Formula & System & Functional & Remark & Result \\
\hline
reaction Ta((CH3)3CN)(HN(CH3)2)(NH)* → Ta((CH3)3CN)(NH)* + HN(CH3)2* on N-terminated ε-TaN(10-11) & - & harmonic transition-state theory on RPBE//rev-vdW-DF2 & the saddle is mainly another motion than the bond's breaking & log10(k$_{1}$/s⁻¹), forward step, T = 200 °C 1.2; log10(k$_{1}$/s⁻¹), forward step, T = 300 °C 3.4; log10(k$_{1}$/s⁻¹), forward step, T = 400 °C 4.9; common logarithm of the rate constant of the back reaction in s⁻¹ per site, at 300 °C and unit coverages 2.9 \\
elementary step AlH$_{3}$I(ads) + ZrI$_{3}$(ads) → ZrHI$_{3}$(ads) + AlH$_{2}$I(ads) on Al-terminated D0_23 ZrAl$_{3}$(110) & - & harmonic transition-state theory on r2SCAN+rVV10//rev-vdW-DF2 & the same calculation in rev-vdW-DF2 missed its lab check on barriers & log10 of the forward reaction rate per site in s⁻¹ at unit coverages and 200 °C 11.2; log10 of the forward reaction rate per site in s⁻¹ at unit coverages and 300 °C 11.5; log10 of the forward reaction rate per site in s⁻¹ at unit coverages and 400 °C 11.8; common logarithm of the rate constant of the back reaction in s⁻¹ per site, at 300 °C and unit coverages 5.7 \\
the reaction Al(acac)(CH3)* → Al(acac)* + CH3* on Ru(10-11) & acac: acetylacetonate & harmonic transition-state theory on optB88-vdW//rev-vdW-DF2 & the same calculation in rev-vdW-DF2 missed its lab check on barriers & log10(k$_{1}$/s⁻¹), forward step, T = 200 °C 3.8; log10(k$_{1}$/s⁻¹), forward step, T = 300 °C 5.4; log10(k$_{1}$/s⁻¹), forward step, T = 400 °C 6.6; common logarithm of the rate constant of the back reaction in s⁻¹ per site, at 300 °C and unit coverages 7.0 \\
reaction AlH(hfac)* → Al(hfac)* + H* on Ir(111) & hfac: hexafluoroacetylacetonate & harmonic transition-state theory on rev-vdW-DF2 & this method missed its lab check on barriers; a bond is so stretched that an adsorbate may be little more than its pieces; no saddle was found on the path & log10(k$_{1}$/s⁻¹), forward step, T = 200 °C 12.2; log10(k$_{1}$/s⁻¹), forward step, T = 300 °C 12.5; log10(k$_{1}$/s⁻¹), forward step, T = 400 °C 12.7 \\